- Co₂Fe₅ (No. 139): r²SCAN volume per atom 11.5 Å3/atom
- η-manganese(II) nitride: r²SCAN electronic DOS at the Fermi energy 0.28 per eV per atom
- SnCoTeO₆ (No. 163): r²SCAN+U conduction-band density-of-states effective mass 0.31 mₑ, 300 K effective density of conduction-band states NC 4.3e+18 cm^-3, energy separation to the next conduction band of the same spin 1.52 eV, hole mass 7.1 mₑ, hole DOS effective mass 10 mₑ, effective DOS Nv (T = 300 K) 8.4e+20 cm^-3
- Li2(OH)Cl (P4mm): r²SCAN+rVV10 shifted to the HSE06 gap ordinary index no at 589 nm (E ⊥ c) 1.63, refractive index along the c axis at 589 nm 1.66